Calculated properties

Crystal, Symmetry, Case, Functional, Remark, Atomic volume [Å³ per atom]
Cu1 Sn3, C2/m, pressure: 6 GPa, PET-OMat-S (machine-learned potential), doubtful: it relaxed to a cell whose proportions differ from the given one's by over 8%, 22
Ge1 O7 Sc2 Si1, Cm, -, rigid-ion Morse (force field), -, 12
C3 Sc1 Zr2, I4/mmm, under biaxial strain of +3% in the (110) plane, BLYP, -, 14
Ag2 F1 Te2 Y1, Cmmm, -, PBEsol, -, 25